First-principles data

## TaVN2 (Amm2), +1.6% biaxial strain in the (001) plane, other dimensions held
SCAN results
remark: doubtful
density of states within about 0.2 eV of the Fermi level: 0.079 states/eV per atom

## B2 RhMn
DFT-PBEsol results
density of states within about 0.2 eV of the Fermi level: 0.803 states/eV per atom
spin polarisation near the Fermi level: 76.98 %
shear modulus (Hill average): 95.29 GPa
Young's modulus (Hill average): 247.8 GPa
elastic constant C11: 293.2 GPa
elastic constant C12: 163.8 GPa

## TaSi3Ge4 (P-4m2, #115)
DFT-PBEsol results
density of states within about 0.2 eV of the Fermi level: 0.517 states/eV per atom

## rock-salt TiN (Fm-3m, #225), +1% biaxial strain in the (110) plane
DFT-PBE results
density of states within about 0.2 eV of the Fermi level: 0.436 states/eV per atom
mean Fermi velocity: 6.855 10⁵ m/s
energy relative to the unstrained cell: 3.372 meV/atom
mean in-plane stress, positive in tension: 5.585 GPa